Relaxed structures from a DFT study of the Ga vacancy at the Ga core of the Lomer edge dislocation in GaAs (F-43m)

They can include metastable forms and reference structures, such as a clean host or a free molecule. Learned potentials proposed many of the starting structures, and made any amorphous part.

The defect in the dipole's cell (As280Ga279, net moment 1 μB), relaxed in r2SCAN:
559
Lattice="19.9079 -20.1493 -2.0116 19.9108 20.1493 1.9971 0 0 16.0337" pbc="T T T"
Ga 11.907 -1.163 -0.056
Ga 19.95 -18.002 -0.008
As 22.046 -16.565 -0.01
As 18.078 -16.506 -0.007
Ga 20.449 -12.252 -0.004
Ga 24.435 -12.281 -0.005
Ga 16.548 -12.152 -0.003
Ga 12.629 -11.988 -0.002
As 26.506 -10.877 -0.007
As 18.535 -10.765 -0.002
As 22.459 -10.813 -0.003
As 10.614 -10.679 -0.001
As 14.638 -10.69 0.002
Ga 12.603 -6.692 0
Ga 8.679 -6.634 -0.02
Ga 16.534 -6.599 0.009
Ga 20.4 -6.503 0.006
Ga 24.387 -6.46 -0.008
Ga 28.478 -6.377 -0.009
Ga 32.574 -6.381 -0.01
As 10.668 -5.298 -0.041
As 14.526 -5.279 0.043
As 6.744 -5.22 0.008
As 18.391 -5.079 0.023
As 22.325 -5.026 -0.008
As 26.363 -4.971 -0.009
As 34.691 -4.975 -0.013
As 30.526 -4.86 -0.011
Ga 9.465 -1.159 0.022
Ga 5.562 -0.804 0.005
Ga 15.661 -0.812 -0.049
Ga 1.541 -0.737 0.001
Ga 19.683 -0.744 -0.015
Ga 23.721 -0.695 -0.01
Ga 37.32 -0.697 -0.015
Ga 27.798 -0.622 -0.012
Ga 33.242 -0.623 -0.012
Ga 13.064 1.891 1.889
As 19.557 -19.403 1.995
Ga 18.298 -15.096 1.998
Ga 22.264 -15.144 1.995
As 20.336 -13.676 1.996
As 24.35 -13.741 1.994
As 16.474 -13.528 2
Ga 18.542 -9.375 2.004
Ga 22.469 -9.371 2.002
Ga 26.5 -9.385 1.993
Ga 30.525 -9.396 1.993
Ga 10.613 -9.338 2.005
Ga 14.627 -9.338 2.001
As 8.632 -7.98 1.992
As 12.618 -8.021 2.008
As 16.587 -7.952 2.014
As 20.482 -7.916 2.009
As 24.467 -7.922 1.995
As 28.509 -7.876 1.993
Ga 10.653 -3.986 1.987
Ga 6.865 -3.833 1.999
Ga 14.408 -3.85 2.002
Ga 18.167 -3.619 1.994
Ga 22.132 -3.592 1.994
Ga 26.224 -3.513 1.994
Ga 34.824 -3.517 1.99
Ga 30.523 -3.363 1.992
As 8.819 -2.481 1.989
As 12.475 -2.467 1.966
As 5.131 -2.2 2.004
As 16.117 -2.195 1.98
As 20.051 -2.142 1.994
As 24.057 -2.114 1.995
As 36.993 -2.116 1.989
As 28.219 -2.015 1.993
As 32.829 -2.017 1.992
Ga 8.202 1.937 2.004
Ga 4.061 2.108 2.005
Ga 17.177 2.088 1.986
Ga 21.186 2.146 1.994
Ga 25.111 2.21 1.994
Ga 35.932 2.207 1.991
Ga 28.786 2.675 1.995
Ga 32.254 2.673 1.991
As 10.613 3.112 1.982
As 6.245 3.474 2
As 14.989 3.458 1.978
As 19.089 3.579 1.993
As 23.056 3.649 1.995
As 26.762 3.93 1.995
As 34.279 3.926 1.991
As 30.521 4.272 1.993
Ga 8.594 7.734 2.008
Ga 12.626 7.718 1.998
Ga 16.696 7.844 1.993
Ga 20.687 7.894 1.992
Ga 24.593 8.008 1.998
Ga 28.508 8.164 1.994
As 10.615 9.247 2.002
As 14.627 9.257 1.999
As 18.675 9.328 1.996
As 22.603 9.392 1.995
As 26.505 9.474 2.001
Ga 24.649 13.587 1.997
Ga 16.758 13.681 2
Ga 20.773 13.674 2.001
As 18.825 15.123 1.999
As 22.794 15.115 2.001
Ga 19.951 -18.003 3.999
As 22.046 -16.566 3.999
As 18.079 -16.508 4.001
Ga 20.451 -12.257 4
Ga 24.438 -12.284 3.995
Ga 16.542 -12.15 4.002
Ga 12.626 -11.987 4.004
As 26.507 -10.877 3.993
As 18.536 -10.773 4.001
As 22.461 -10.82 3.998
As 10.608 -10.682 4.005
As 14.632 -10.686 4.003
Ga 12.605 -6.664 4.003
Ga 8.661 -6.642 4.004
Ga 16.507 -6.56 4.002
Ga 20.374 -6.474 4
Ga 24.382 -6.46 3.997
Ga 28.476 -6.377 3.996
Ga 32.574 -6.38 3.995
As 10.643 -5.317 4.004
As 6.749 -5.199 4.004
As 14.509 -5.215 4.003
As 18.358 -5.031 4.001
As 22.319 -5.022 3.999
As 26.36 -4.971 3.998
As 34.691 -4.974 3.994
As 30.525 -4.86 3.996
Ga 9.425 -1.213 4.004
Ga 11.862 -1.207 4.004
Ga 5.567 -0.802 4.006
Ga 15.678 -0.823 4.002
Ga 1.544 -0.736 4.007
Ga 19.689 -0.738 4.001
Ga 23.726 -0.696 4.001
Ga 37.322 -0.697 3.993
Ga 27.801 -0.623 3.998
Ga 33.242 -0.624 3.996
As 7.767 0.546 4.005
As 13.497 0.558 4.003
As 3.684 0.702 4.007
As 17.551 0.696 4.001
As 21.583 0.748 4.001
As 25.611 0.829 3.999
As 35.436 0.826 3.995
As 29.276 1.338 3.998
As 31.765 1.336 3.995
Ga 10.62 4.629 4.004
Ga 6.411 4.917 4.006
Ga 14.812 4.889 4.003
Ga 18.874 4.998 4.003
Ga 22.839 5.061 4.003
Ga 26.672 5.301 3.999
Ga 34.369 5.296 3.996
Ga 30.521 5.569 3.998
As 8.585 6.217 4.005
As 12.646 6.209 4.004
As 16.781 6.393 4.004
As 20.8 6.478 4.001
As 24.662 6.636 4.004
As 28.511 6.832 3.998
As 32.531 6.829 3.998
Ga 14.638 10.747 4.004
Ga 18.678 10.774 4.002
Ga 22.611 10.788 4.001
Ga 26.535 10.84 3.994
As 16.675 12.218 4.003
As 20.669 12.246 4.002
As 24.571 12.222 4.003
As 12.635 12.269 4.004
Ga 22.988 16.534 4.001
Ga 19.012 16.556 4.002
As 21.099 18.007 4.001
As 19.556 -19.403 6.004
Ga 18.295 -15.095 6.004
Ga 22.256 -15.141 6.001
As 20.331 -13.674 6.004
As 24.339 -13.733 6
As 16.471 -13.528 6.004
Ga 18.543 -9.376 5.997
Ga 22.469 -9.371 5.996
Ga 26.498 -9.382 5.994
Ga 30.524 -9.392 5.998
Ga 10.614 -9.337 6.004
Ga 14.627 -9.338 6.004
As 8.634 -7.978 6.018
As 12.619 -8.02 5.999
As 16.588 -7.953 5.99
As 20.482 -7.915 5.991
As 24.465 -7.921 5.999
As 28.508 -7.873 5.999
Ga 10.653 -3.986 6.021
Ga 14.408 -3.851 6.005
Ga 6.865 -3.834 6.01
Ga 18.167 -3.62 6.009
Ga 22.133 -3.593 6.004
Ga 26.224 -3.514 6.003
Ga 34.824 -3.518 5.998
Ga 30.524 -3.363 6.001
As 8.819 -2.482 6.019
As 12.475 -2.467 6.042
As 5.131 -2.2 6.008
As 16.117 -2.195 6.025
As 20.051 -2.142 6.007
As 24.057 -2.115 6.006
As 36.993 -2.117 5.997
As 28.218 -2.015 6.002
As 32.829 -2.018 6
Ga 8.202 1.937 6.007
Ga 4.061 2.107 6.01
Ga 17.176 2.087 6.017
Ga 21.186 2.144 6.009
Ga 25.112 2.21 6.004
Ga 35.932 2.206 5.999
Ga 28.785 2.674 6.003
Ga 32.254 2.671 6
As 10.614 3.112 6.027
As 6.246 3.474 6.011
As 14.989 3.458 6.027
As 19.089 3.579 6.012
As 23.055 3.646 6.006
As 26.763 3.93 6.003
As 34.278 3.924 6
As 30.521 4.27 6.001
Ga 8.594 7.735 6.002
Ga 12.627 7.718 6.01
Ga 16.697 7.845 6.014
Ga 20.689 7.895 6.011
Ga 24.603 8.021 6.005
Ga 28.504 8.163 6.003
As 10.615 9.247 6.007
As 14.628 9.257 6.009
As 18.676 9.329 6.009
As 22.605 9.394 6.007
As 26.515 9.494 6.004
Ga 24.659 13.604 6.002
Ga 16.759 13.682 6.005
Ga 20.776 13.677 6.002
As 18.826 15.124 6.005
As 22.794 15.119 6.003
Ga 13.063 1.891 6.117
Ga 19.943 -18.003 8.007
As 22.034 -16.562 8.007
As 18.073 -16.505 8.009
Ga 20.446 -12.251 8.006
Ga 24.43 -12.278 8.002
Ga 16.547 -12.152 8.006
Ga 12.629 -11.988 8.009
As 26.495 -10.864 7.999
As 18.534 -10.764 8.004
As 22.455 -10.811 8.003
As 10.614 -10.678 8.009
As 14.638 -10.689 8.003
Ga 12.603 -6.691 8.007
Ga 8.679 -6.634 8.03
Ga 16.534 -6.599 7.995
Ga 20.401 -6.504 7.994
Ga 24.388 -6.462 8.006
Ga 28.477 -6.377 8.004
Ga 32.574 -6.381 8.004
As 10.668 -5.298 8.049
As 14.527 -5.279 7.963
As 6.745 -5.218 8.003
As 18.392 -5.08 7.98
As 22.326 -5.028 8.007
As 26.363 -4.971 8.007
As 34.69 -4.975 8.002
As 30.526 -4.86 8.005
Ga 9.465 -1.159 7.986
Ga 5.562 -0.805 8.007
Ga 1.542 -0.738 8.015
Ga 19.683 -0.745 8.017
Ga 23.721 -0.696 8.011
Ga 37.321 -0.698 8.001
Ga 27.797 -0.623 8.007
Ga 33.242 -0.625 8.005
As 7.761 0.551 8.017
As 3.683 0.702 8.015
As 17.544 0.694 8.029
As 21.575 0.746 8.016
As 25.607 0.829 8.009
As 35.435 0.825 8.003
As 29.272 1.338 8.007
As 31.762 1.334 8.004
Ga 10.585 4.67 8.007
Ga 6.396 4.931 8.007
Ga 14.795 4.888 8.039
Ga 18.858 4.985 8.029
Ga 22.832 5.059 8.011
Ga 26.669 5.3 8.009
Ga 34.366 5.295 8.004
Ga 30.518 5.568 8.005
As 8.562 6.244 8.009
As 12.634 6.218 8.019
As 16.771 6.393 8.027
As 20.788 6.468 8.017
As 24.657 6.634 8.006
As 28.508 6.831 8.007
As 32.529 6.828 8.004
Ga 14.637 10.753 8.011
Ga 18.685 10.788 8.005
Ga 22.616 10.795 8.007
Ga 26.537 10.842 8.011
As 16.675 12.222 8.009
As 24.575 12.227 8.003
As 12.633 12.273 8.01
As 20.675 12.254 8.006
Ga 22.987 16.532 8.007
Ga 19.012 16.556 8.009
As 21.099 18.006 8.008
Ga 11.907 -1.164 8.064
Ga 15.662 -0.813 8.054
As 13.498 0.62 8.29
As 8.842 -2.541 9.945
As 19.546 -19.401 10.013
Ga 18.293 -15.093 10.013
Ga 22.25 -15.138 10.011
As 20.326 -13.668 10.012
As 24.328 -13.725 10.01
As 16.471 -13.524 10.013
Ga 14.641 -9.353 10.009
Ga 18.547 -9.378 10.01
Ga 22.47 -9.372 10.01
Ga 26.5 -9.382 10.009
Ga 30.521 -9.39 10.009
Ga 10.622 -9.345 10.017
As 8.617 -8.018 10.007
As 12.636 -8.036 10.008
As 16.593 -7.956 10.007
As 20.486 -7.917 10.007
As 24.467 -7.922 10.01
As 28.508 -7.872 10.01
Ga 14.494 -3.957 9.964
Ga 6.836 -3.878 10.014
Ga 18.243 -3.709 9.992
Ga 22.142 -3.598 10.015
Ga 26.226 -3.515 10.013
Ga 34.824 -3.518 10.007
Ga 30.524 -3.363 10.01
As 16.215 -2.323 9.955
As 5.134 -2.208 10.01
As 20.056 -2.154 10.018
As 24.058 -2.115 10.015
As 36.993 -2.118 10.006
As 28.217 -2.014 10.012
As 32.829 -2.018 10.009
Ga 8.182 1.991 9.978
Ga 4.046 2.113 10.012
Ga 21.162 2.145 10.022
Ga 25.098 2.21 10.013
Ga 35.928 2.207 10.007
Ga 28.779 2.675 10.011
Ga 32.248 2.671 10.009
As 10.514 3.193 10.04
As 6.217 3.494 10.016
As 19.049 3.551 10.037
As 23.04 3.643 10.016
As 26.754 3.928 10.013
As 34.273 3.924 10.008
As 30.516 4.271 10.01
Ga 12.621 7.727 10.024
Ga 8.581 7.761 10.005
Ga 16.708 7.879 10.008
Ga 20.693 7.904 10.012
Ga 24.596 8.011 10.009
Ga 28.509 8.165 10.009
As 10.611 9.257 10.015
As 14.625 9.267 10.016
As 18.687 9.349 10.009
As 22.609 9.399 10.01
As 26.507 9.476 10.004
Ga 24.65 13.589 10.011
Ga 16.759 13.683 10.014
Ga 20.773 13.675 10.012
As 18.825 15.124 10.013
As 22.794 15.116 10.009
Ga 10.694 -4.019 10.117
As 12.571 -2.536 10.055
Ga 17.109 2.071 10.051
As 14.948 3.461 10.069
Ga 12.897 2.024 10.567
Ga 19.942 -18.001 12.018
As 22.033 -16.559 12.016
As 18.072 -16.503 12.018
Ga 20.448 -12.251 12.018
Ga 24.43 -12.278 12.018
Ga 16.548 -12.151 12.018
Ga 12.632 -11.989 12.02
As 26.495 -10.864 12.019
As 18.535 -10.764 12.018
As 22.456 -10.811 12.018
As 10.615 -10.683 12.021
As 14.64 -10.687 12.019
Ga 8.622 -6.706 12.022
Ga 12.656 -6.715 12.02
Ga 16.534 -6.604 12.019
Ga 20.403 -6.508 12.018
Ga 24.392 -6.466 12.016
Ga 28.479 -6.378 12.016
Ga 32.573 -6.381 12.014
As 10.64 -5.437 12.021
As 14.547 -5.254 12.02
As 6.739 -5.227 12.022
As 18.394 -5.086 12.019
As 22.33 -5.033 12.017
As 26.365 -4.973 12.017
As 34.69 -4.975 12.012
As 30.526 -4.86 12.015
Ga 8.81 -1.414 12.022
Ga 15.567 -1.196 12.02
As 12.933 -1.072 12.021
Ga 5.488 -0.822 12.023
Ga 19.581 -0.756 12.017
Ga 1.524 -0.743 12.025
Ga 23.688 -0.699 12.018
Ga 37.315 -0.699 12.01
Ga 27.785 -0.622 12.015
Ga 33.24 -0.624 12.013
As 17.313 0.58 12.018
As 3.651 0.719 12.024
As 7.693 0.652 12.023
As 21.505 0.725 12.018
As 25.58 0.825 12.016
As 35.431 0.826 12.012
As 29.265 1.339 12.016
As 31.756 1.333 12.012
Ga 10.512 4.728 12.021
Ga 6.384 4.939 12.022
Ga 14.868 4.96 12.02
Ga 18.873 5.008 12.019
Ga 22.837 5.062 12.016
Ga 26.671 5.301 12.015
Ga 34.367 5.297 12.011
Ga 30.52 5.57 12.013
As 12.635 6.22 12.021
As 8.527 6.288 12.021
As 16.813 6.453 12.02
As 20.802 6.482 12.017
As 24.661 6.635 12.015
As 28.511 6.833 12.014
As 32.531 6.831 12.012
Ga 14.637 10.755 12.021
Ga 18.681 10.788 12.018
Ga 22.609 10.79 12.017
Ga 26.519 10.815 12.009
As 16.674 12.224 12.019
As 24.569 12.219 12.014
As 12.632 12.273 12.021
As 20.672 12.253 12.017
Ga 22.983 16.522 12.015
Ga 19.011 16.553 12.018
As 21.1 18.004 12.016
Ga 12.898 2.021 13.464
Ga 10.694 -4.019 13.925
As 19.555 -19.402 14.021
Ga 18.295 -15.093 14.023
Ga 22.255 -15.139 14.023
As 20.329 -13.669 14.023
As 24.337 -13.73 14.023
As 16.472 -13.524 14.024
Ga 14.641 -9.353 14.03
Ga 18.548 -9.378 14.026
Ga 22.471 -9.373 14.025
Ga 26.5 -9.383 14.025
Ga 30.524 -9.393 14.021
Ga 10.622 -9.345 14.025
As 8.617 -8.019 14.037
As 12.636 -8.036 14.033
As 16.593 -7.956 14.031
As 20.486 -7.917 14.029
As 24.468 -7.922 14.024
As 28.509 -7.874 14.021
Ga 6.835 -3.88 14.032
Ga 18.243 -3.708 14.045
Ga 22.141 -3.597 14.018
Ga 26.226 -3.514 14.02
Ga 34.825 -3.518 14.017
Ga 30.524 -3.361 14.018
As 12.571 -2.536 13.986
As 5.134 -2.209 14.037
As 20.056 -2.153 14.017
As 24.058 -2.115 14.021
As 36.994 -2.118 14.015
As 28.217 -2.013 14.018
As 32.831 -2.017 14.018
Ga 4.045 2.115 14.036
Ga 17.109 2.072 13.985
Ga 21.161 2.144 14.013
Ga 25.099 2.211 14.019
Ga 35.927 2.208 14.016
Ga 28.78 2.676 14.021
Ga 32.249 2.672 14.015
As 10.514 3.193 14.001
As 6.215 3.496 14.029
As 14.947 3.46 13.971
As 19.049 3.552 14.001
As 23.039 3.642 14.016
As 26.755 3.929 14.019
As 34.274 3.926 14.016
As 30.516 4.272 14.018
Ga 12.62 7.727 14.017
Ga 8.581 7.761 14.037
Ga 16.708 7.879 14.031
Ga 20.692 7.903 14.022
Ga 24.596 8.011 14.021
Ga 28.507 8.163 14.019
As 10.611 9.257 14.027
As 14.625 9.267 14.026
As 18.687 9.348 14.027
As 22.608 9.397 14.021
As 26.508 9.477 14.02
Ga 24.64 13.583 14.021
Ga 16.757 13.682 14.025
Ga 20.77 13.673 14.023
As 18.824 15.124 14.024
As 22.79 15.114 14.022
Ga 14.493 -3.957 14.076
As 8.841 -2.543 14.098
As 16.215 -2.323 14.085
Ga 8.181 1.992 14.066
As 13.497 0.621 15.749
As 7.761 0.552 16.028
As 3.682 0.703 16.033
As 17.543 0.695 16.007
As 21.575 0.748 16.021
As 25.606 0.83 16.023
As 35.435 0.827 16.02
As 29.274 1.338 16.024
As 31.763 1.336 16.02
Ga 10.585 4.669 16.035
Ga 6.395 4.933 16.039
Ga 14.795 4.888 16
Ga 18.858 4.985 16.009
Ga 22.832 5.057 16.021
Ga 26.669 5.301 16.024
Ga 34.368 5.297 16.021
Ga 30.52 5.57 16.022
As 8.562 6.244 16.033
As 12.633 6.217 16.022
As 16.771 6.393 16.013
As 20.787 6.468 16.018
As 24.656 6.632 16.024
As 28.509 6.832 16.024
As 32.531 6.831 16.023
Ga 14.636 10.752 16.03
Ga 18.682 10.786 16.032
Ga 22.609 10.789 16.027
Ga 26.519 10.815 16.031
As 16.674 12.222 16.029
As 24.569 12.218 16.027
As 12.633 12.273 16.031
As 20.672 12.252 16.03
Ga 22.983 16.521 16.029
Ga 19.011 16.553 16.029
As 21.101 18.004 16.028
